{"formula": "HfIn₅Ru", "sg": "P4/mmm", "xc": "PET-OMat-S (machine-learned potential)", "lowest optical phonon at the zone centre (negative if imaginary) [cm⁻¹]": 70.19}
{"formula": "Hf5TaC6", "sg": "C2/m", "xc": "MVS", "density of states within about 0.4 eV of the Fermi level [states/eV per atom]": 0.137}
{"formula": "gold(III) fluoride", "sg": "C2/m", "case": "using the CuF₃ cell parameters", "xc": "rev-vdW-DF2", "remark": "doubtful: a missing or small moment may come from starting with too little spin, or none", "refractive index at 193 nm": 1.122, "extinction coefficient at 193 nm": 0.648}
{"formula": "AgF₄Ni", "sg": "Cmmm", "xc": "vdW-DF-C09", "density of states within about 0.2 eV of the Fermi level [states/eV per atom]": 0.517, "spin polarisation near the Fermi level [%]": 13.79, "largest spin moment on one atom [μB]": 1.110}
{"formula": "Co₃Sc₄", "sg": "R3̄m", "case": "using the Sc₄Ir₃ cell parameters", "xc": "DFT (r2SCAN)", "density of states within about 0.2 eV of the Fermi level [states/eV per atom]": 0.734, "shear modulus (Hill average) [GPa]": 29.59, "Young's modulus (Hill average) [GPa]": 76.51, "elastic constant C11 [GPa]": 104.7, "elastic constant C12 [GPa]": 40.31, "elastic constant C13 [GPa]": 48.63}
{"formula": "SiW", "sg": "P2₁3", "xc": "TM", "calculated band gap [eV]": 0.00}
{"formula": "O₈Sr₂W₃", "sg": "C2/m", "case": "-1.2% biaxial strain parallel to (010)", "xc": "hybrid DFT (HSE06)", "density of states within about 0.4 eV of the Fermi level [states/eV per atom]": 0.064}
{"formula": "O₆RuTi₂", "sg": "P312", "case": "using the TaTi₂O₆ cell parameters", "xc": "DFT (LDA)", "magnetic moment [μB per atom]": 0.21}